compound & system & method & remark & log10 of the net rate per site in s⁻¹, ignoring competing reactions (150 °C) & log10 of the net rate per site in s⁻¹, ignoring competing reactions (250 °C) & log10 of the net rate per site in s⁻¹, ignoring competing reactions (350 °C) \\
\hline
pristine amorphous HfO$_2$ & reaction O-[C3H9Si]* + Hf(NMe2)4 → O-Hf(NMe2)3* + [C3H9Si]NMe2 (Hf(NMe2)4 = tetrakis(dimethylamido)hafnium) at a full inhibitor layer of (dimethylamino)trimethylsilane (bound by SiMe3(NMe2) → SiC3H9* + C2H6N*; 0.8 per nm²), 1.19 nm² slab cell, gas phase at 10 Pa & transition-state theory on rev-vdW-DF2//r²SCAN+rVV10 & not checked against measurements; one patch of a glass that a learned potential made; with estimated vibrations & -7.0 & -7.4 & -7.6 \\